Calculated properties

formula & symmetry & functional & remark & E_f [eV atom⁻¹] & experiment \\
\hline
monoclinic Ag₃BiS₂Te₂ & C2, no. 5 & r2SCAN+SOC & doubtful: it includes the strain energy of another functional's geometry & -0.05 & - \\
TaV₂ Laves phase & Fd-3m, no. 227 & rMS-RPBEl & - & -0.10 & - \\
Ag4InBi3Sb4 & Pm & SG4 & - & 0.05 & - \\
orthorhombic Sr₂MgGa₇ & C222, no. 21 & PET-MAD-S 1.6 (machine-learned potential) & - & -0.48 & - \\
Y2ZrN3 & P-3m1 & GGA-PBEsol & - & -1.90 & - \\
hexagonal CaNbB₄ & P6/mmm, no. 191 & GGA-PBEsol & - & -0.60 & - \\
SrGa4S7 & C2/c & optPBE-vdW & doubtful: it includes the strain energy of another functional's geometry & -1.05 & - \\
In4AlP2N3 & Imm2 & PET-MAD-S 1.6 (machine-learned potential) & - & -0.25 & - \\
triclinic Cu₂HgBr₂ClI & P1, no. 1 & PET-OMAD-S (machine-learned potential) & - & -0.44 & - \\
hexagonal VPdSi & P6₃/mmc, no. 194 & r²SCAN & - & -0.44 & - \\
tetragonal KLiHgS₂ & I-4m2, no. 119 & HSE06 & - & -0.93 & - \\
monoclinic HgCd₂STe₂ & Cm, no. 8 & r²SCAN & - & -0.47 & - \\
orthorhombic Fe₂InPb & Imm2, no. 44 & r²SCAN & - & 0.17 & - \\
hexagonal Mo₄ZnAlC₂ & P-6m2, no. 187 & optB88-vdW & doubtful: it includes the strain energy of another functional's geometry & -0.10 & - \\
MgCdO2 & Pmmn & optB88-vdW & - & -2.26 & - \\
Hf2Mo & P-3m1 & HSE06 & - & 0.11 & - \\
monoclinic GeSnSSe & Cm, no. 8 & LDA & - & -0.35 & - \\
monoclinic SbInSe₂ & Cm, no. 8 & HSE06 & - & -0.27 & - \\
Sc3Co2PdAg3Zn3 & Imm2 & r²SCAN & - & -0.27 & - \\
rhombohedral Cd₂Mg₂S₃Se & R3m, no. 160 & LDA & - & -1.02 & - \\
cubic Ta₃Mo & Fm-3m, no. 225 & HSE06 & doubtful: it includes the strain energy of another functional's geometry & -0.06 & - \\
tetragonal NbMoAl₆ & P4/mmm, no. 123 & r²SCAN & - & -0.40 & - \\
cubic V₂MoMn & F-43m, no. 216 & HSE06 & - & 0.31 & - \\
monoclinic Be₂Ge₂BiSb₃ & C2, no. 5 & GGA-PBEsol & - & 0.12 & - \\
Sc2S3 & P21/m & PET-OMat-S (machine-learned potential) & - & -1.88 & Sc2S3 (Fddd): formation enthalpy = -1171.5 kJ/mol (298 K) \\
rhombohedral AlBNAs & R3m, no. 160 & MS2 & - & -0.67 & - \\
VMoIrRh & Pmmm & PET-OMat-S (machine-learned potential) & - & -0.34 & - \\
orthorhombic Sn₂Pb₃Si₃ & Cmm2, no. 35 & HSE06 & - & 0.32 & - \\
tetragonal RuRh₂Al₃ & P4/mmm, no. 123 & r²SCAN & - & -1.06 & - \\
In4Al2N3Sb3 & P3m1 & LDA & doubtful: it includes the strain energy of another functional's geometry & -0.03 & - \\
tetragonal NbIr₂Ga & I4/mmm, no. 139 & LAK & doubtful: it includes the strain energy of another functional's geometry & -0.67 & - \\
trigonal Sr₂TeI₂ & P-3m1, no. 164 & rVV10 & - & -1.94 & - \\